Simulation summary

Q: What does DFT-r2SCAN give for Ti$_{3}$Hf (space group P6$_{3}$/mmc, hexagonal)?
A: The principal plasma energy ratio ħω_p,mid/ħω_p,max is 1, the solar absorptance of a flat surface is 40 %, the visible light transmittance of a film 10 nm thick is 16 %, the localized surface plasmon resonance quality factor −ε$_{1}$/ε$_{2}$ at 633 nm is 0.00, the R at 633 nm is 59 % and the polarization-dependent reflectance difference (633 nm) is 9 points.

Q: What does DFT-r2SCAN give for AlMgY$_{3}$ (space group Cmcm, orthorhombic)?
A: The principal plasma energy ratio ħω_p,mid/ħω_p,max is 0.83, the solar absorptance of a flat surface is 46 %, the visible light transmittance of a film 200 nm thick is 0.00 %, the localized surface plasmon resonance quality factor −ε$_{1}$/ε$_{2}$ at 555 nm is 0.07, the R at 555 nm is 54 % and the polarization-dependent reflectance difference (555 nm) is 2 points.